DFT results

formula, space group, method, result
Au3Y2Si, Pmm2, r2SCAN meta-GGA, interband ε2 at 0.5 eV 53; interband ε2 at 0.75 eV 29; interband ε2 at 1 eV 23; interband ε2 at 1.25 eV 18; interband ε2 at 1.5 eV 18; interband ε2 at 2 eV 15
caesium carbonate, Pnma, r2SCAN meta-GGA, minimum C–O interatomic distance 1.29 Å; minimum Cs–O interatomic distance 3.02 Å